First-principles data

According to PBEsol, ScMoGa2 (space group Pmm2, no. 25) has a theoretical energy band gap of 0.00 eV.